Simulation summary

TASK run on tetragonal Fe-Ga-Pb compound Fe5Ga2Pb in I4/mmm, tetragonal finished: N(E) within ~0.2 eV of EF = 0.565 states/eV per atom, electron spin polarization in an energy window around EF = -59.03 %, largest local magnetic moment (spin contribution) = 2.958 μB